Calculated properties

Q: What does RPBE//r2SCAN+rVV10 give for the reaction ZrCl* + F* + SiCl4(g) → ZrCl2* + SiFCl3(g) at a top Zr atom (originally bonded to 6 F; already out on the surface, 6.4 Å from its lattice site) on fluorinated monoclinic ZrO2(-111), with 18.0 F per nm² (in a rebuilt form of the surface, 1.33 nm² cell) (remark: not checked against measurements; the surface has many rebuilt forms, and lower ones may exist; the surface is metastable, as it has a lower form)?
A: The reaction energy of the ligand uptake step is -0.13 eV.

Q: What does r2SCAN+rVV10 give for the reaction Al* + F* + Hhfac(g) → Al(hfac)* + HF(g) at a top Al atom (originally bonded to 6 F) on six-coordinate site of α-AlF3(01-12) (lateral cell area of 1.92 nm²) (remark: not checked against measurements)?
A: The reaction energy of the ligand uptake step is -1.24 eV.

Q: What does rev-vdW-DF2//r2SCAN+rVV10 give for the reaction Ga(acnac)2* + F* + Hacnac(g) → Ga(acnac)3* + HF(g) (acnac = 4-iminopent-2-en-2-olate) at a top Ga atom (originally bonded to 5 F) on GaF3(01-12) surface at its five-coordinated site (lateral cell area of 2.01 nm²) (remark: not checked against measurements; a state may be metastable)?
A: The reaction energy of the ligand uptake step is 0.21 eV.

Task: estimate the HSE06-D3(BJ)//r2SCAN+rVV10 result for the reaction Zr* + F* + SiH4(g) → ZrH* + SiH3F(g) at a top Zr atom (originally bonded to 6 F) on amorphous form of ZrF4 (lateral cell area of 1.39 nm²) (remark: not checked against measurements; one site of one small amorphous model).
Answer: reaction energy of the ligand uptake step 0.77 eV

Q: What does r2SCAN+rVV10 give for the reaction Al* + F* + CH3SH(g) → Al(SCH3)* + HF(g) at a top Al atom (originally bonded to 3 O and 3 F) on fluorinated alpha-Al2O3(0001), 15.3 F/nm² (lateral cell area of 1.37 nm²) (remark: not checked against measurements)?
A: The reaction energy of the ligand uptake step is 1.68 eV.